Q: What does r2SCAN give for a Zn atom (bonded to 4 O; 3.95 Å from the defect) at interstitial H (charge +1; as a hydroxyl; nearest metals Zn at 2.4 Å, Zn at 2.4 Å, Zn at 2.5 Å, Zn at 2.6 Å and Zn at 2.8 Å) in amorphous Ga-Zn-O with Ga:Zn = 1:5 (remark: not checked against measurements; a learned potential made the glass; includes a lasting rearrangement of the glass; without the cell's charged background, about 0.2 eV higher per unit of positive charge; with the core hole its sign may differ)?
A: The Zn 1s XPS binding energy shift (initial-state approximation) referenced to the mean of all Zn sites in the defect-free film is 0.32 eV and the initial-state chemical shift of the Zn 1s XPS binding energy from the same atom's defect-free value is -0.10 eV.